Simulation summary

ordered ReAl0.5Ga0.5Si (#119) / PBEsol (remark: doubtful: the gap is so narrow that the bands may be inverted) / directionally averaged hole effective mass (harmonic mean) 0.245 mₑ
Mg2PbZn2Te5 (I-4m2) / PBEsol / directionally averaged hole effective mass (harmonic mean) 0.771 mₑ
C6H6N4O2 (#2), biaxially strained by -1% in the (100) plane / HISS (remark: doubtful) / directionally averaged hole effective mass (harmonic mean) 4.821 mₑ
Bi3SbS3 (P21/m), -2% biaxial strain in the (100) plane / r2SCAN / directionally averaged hole effective mass (harmonic mean) 0.242 mₑ / energy relative to the unstrained structure 6.020 meV per atom / direction-averaged in-plane stress σ_ip (positive for tension) -1.552 GPa
M'-LuTaO4 (P2/c) / r2SCAN / directionally averaged hole effective mass (harmonic mean) 2.019 mₑ
Y3InTe6 (#160) / r²SCAN+D3(BJ) / directionally averaged hole effective mass (harmonic mean) 0.607 mₑ
2H-AlN, shear strain of +3% between the [1-100] and [11-20] directions / PBEsol (remark: doubtful: the result may have an error that comes from the set-up or the analysis) / directionally averaged hole effective mass (harmonic mean) 0.689 mₑ
SnSeO5 (C2/c) / r2SCAN (remark: doubtful) / directionally averaged hole effective mass (harmonic mean) 3.072 mₑ